compound & symmetry & system & method & result \\
\hline
Rb2MgHgI6 & P1 & - & r2SCAN+rVV10 & principal component of the electric field gradient at the mercury site 25.5 ×10²¹ V/m²; Hg quadrupolar asymmetry parameter η$_{Q}$ 0.72 \\
rhombohedral copper aluminium diselenide & R3m & - & r²SCAN & rms atomic displacement of copper per Cartesian direction at 0 K 0.059 Å; rms atomic displacement of aluminum per Cartesian direction at 0 K 0.055 Å; rms atomic displacement of selenium per Cartesian direction at 0 K 0.044 Å \\
C15 Ir$_{2}$Ho & - & - & r²SCAN & principal component of the electric field gradient at the iridium site -22.2 ×10²¹ V/m²; Ir quadrupolar asymmetry parameter η$_{Q}$ 0.00; Ir NQCC (absolute value) 438 MHz; highest Ir NQR frequency 219 MHz \\
orthorhombic IrCo$_{14}$Fe & Amm2 & - & r²SCAN & principal component of the electric field gradient at the iridium site 5.59 ×10²¹ V/m²; Ir quadrupolar asymmetry parameter η$_{Q}$ 0.58; Ir NQCC (absolute value) 110 MHz; highest Ir NQR frequency 58.1 MHz \\
monoclinic PuCuTlSe$_{2}$S & P2$_{1}$/m & - & r2SCAN+rVV10 & mean Bader charge on thallium atoms 0.62 e; mean Bader charge on copper atoms 0.38 e; mean Bader charge on plutonium atoms 1.82 e; mean Bader charge on selenium atoms -0.86 e; mean Bader charge on sulfur atoms -1.11 e \\
triclinic AgRu$_{2}$P$_{4}$O$_{14}$ & P$\bar{1}$ & at 300 kelvin & r²SCAN & phonon thermal conductivity in the b direction inside one 100 nm grain 1.7 W m⁻¹ K⁻¹ \\
Cr4GeSe8 & R-3m & - & r2SCAN+SOC & orbital contribution to the Ge magnetic moment with spins oriented along the c axis 0.000 μB; orbital moment per Ge atom (M ∥ a) 0.003 μB \\
orthorhombic RhNiCoNb & Pmmm & - & r2SCAN+SOC & orbital contribution to the Ni magnetic moment with spins oriented along the c axis 0.010 μB \\
NiPtSi & Pnma & - & r²SCAN & Si quadrupolar asymmetry parameter η$_{Q}$ 0.19 \\
orthorhombic Ni$_{10}$HfCa & Pmmm & - & r2SCAN+SOC & orbital moment per Hf atom (M ∥ a) -0.011 μB; Hf orbital moment for magnetization along the b axis -0.013 μB \\
monoclinic BiRhCa$_{4}$ & C2/c & - & r²SCAN & principal component of the electric field gradient at the rhodium site -10.8 ×10²¹ V/m²; Rh quadrupolar asymmetry parameter η$_{Q}$ 0.53; principal component of the electric field gradient at the bismuth site 21.1 ×10²¹ V/m²; Bi quadrupolar asymmetry parameter η$_{Q}$ 0.08; Bi NQCC (absolute value) 215 MHz; highest Bi NQR frequency 35.8 MHz \\
33R-SiC & R3m & holes & r2SCAN+SOC & maximum S²σ/τ at room temperature 11 ×10¹⁰ W/(m K² s); maximum S²σ/τ at 600 K 30 ×10¹⁰ W/(m K² s) \\